With GGA-PBE, we obtain for RbPbBr2I [P4/mmm] (remark: without LO-TO splitting) a maximum zone-center phonon frequency (no LO-TO splitting) of 86 cm^-1.